HSEsol run on Se2Y3(10-10) surface (R-3c, No. 167), slab thickness = 7.9 Å finished: work function = 3.08 eV
rVV10 run on FMnSe (P3m1, No. 156), sheet, 1-layer finished: density of states within about 0.2 eV of the Fermi level = 0.344 states/eV per atom, spin polarisation near the Fermi level = 99.74 %, largest spin moment on one atom = 3.788 μB
MVS run on AgMg2Y (Cmcm, No. 63), neutral O interstitial (O(i)), supercell of 32 atoms finished: density of states within about 0.4 eV of the Fermi level = 0.510 states/eV per atom
PBEsol run on InPd3(0001) surface (P63/mmc, No. 194), slab thickness = 15.9 Å finished: work function = 4.91 eV
EAM (force field) run on Co2Fe3Ni2Pt7 (P4/mmm, No. 123) finished: elastic constant C44 = 89.94 GPa, Poisson's ratio (Hill average) = 0.376
HISS run on CdPb4Te5, (100) film, approx. thickness: 8 Å, orientation: {322} (parent cubic basis), substitution: S for outermost Te finished: ionization potential = 5.00 eV
r²SCAN run on Al3InP4 (Pmm2, No. 25) finished: volume = 21.6 Å³ per atom
r²SCAN run on Hg2SiTe4 (I-42m, No. 121) finished: mean electron mass = 0.12 electron masses
r²SCAN run on V15W (Cmmm), neutral V vacancy (site 1 of 7), 32-atom cell finished: mean outward shift of the defect site's first shell of neighbours = -0.108 Å, largest shift of a host atom = 0.139 Å
r²SCAN run on Nb4Ni2S8Se3Te (P1, No. 1) (remark: doubtful: it includes the strain energy of another functional's geometry) finished: energy of formation = -0.89 eV per atom
PBEsol run on AgAl2V(110) surface (P4/mmm, No. 123), slab thickness = 3.9 Å finished: surface energy = 1.56 J/m²
HSE06 run on CrMoPt2Ni12 (Cmmm) (remark: doubtful: it includes the strain energy of another functional's geometry) finished: energy of formation = -0.04 eV per atom